Q: What does r2SCAN+rVV10 give for the reaction Ta-O-H* + ZnEt2 → Ta-O-ZnEt* + C2H6 (next cycle's ligand exchange; following O-H* + TaCl5 → O-TaCl4* + HCl and then O-TaCl4* + H2O → O-TaCl3(OH)* + HCl and then O-TaCl3(OH)* + H2O → O-TaCl2(OH)2* + HCl and then O-TaCl2(OH)2* + H2O → O-TaCl(OH)3* + HCl and then O-TaCl(OH)3* + H2O → O-Ta(OH)4* + HCl; the grafted Ta is bonded to one O and one OH of the surface) on α-cristobalite SiO$_2$(101) at a hydroxyl coverage of 4.9 nm⁻² (one OH per silanol Si) (lateral cell size 1.63 nm²)?
A: The newly formed Zn–O bond distance in the final state is 2.05 Å.